First-principles data

| formula | symmetry | method | remark | enthalpy of mixing ΔH_mix from the P4/mmm end members AgFeRh4Al2 and AgFeRh4Ga2 [meV atom⁻¹] |
|---|---|---|---|---|
| Ag2 Al3 Fe2 Ga1 Rh8 | I4/mmm | MS1 | doubtful: it includes the strain energy of another functional's geometry | 1.182 |
| Ag2 Al1 Fe2 Ga3 Rh8 | I4/mmm | HSE06 hybrid DFT | doubtful: it includes the strain energy of another functional's geometry | -5.455 |
| Ag1 Al1 Fe1 Ga1 Rh4 | I-4m2 | MS1 | doubtful: it includes the strain energy of another functional's geometry | -1.184 |